Calculated properties

## AsOFCl2 (P21/c), pressure: 1 GPa
r2SCAN+D3(BJ) results
remark: doubtful
hole effective mass (harmonic mean over directions): 5.273 m_0

## Nb5Li2K3O15 (P4/mbm), +3% equibiaxial strain in (110)
r2SCAN results
hole effective mass (harmonic mean over directions): 2.026 m_0
elastic strain energy: 25.95 meV/atom
mean biaxial stress (tension positive): 10.31 GPa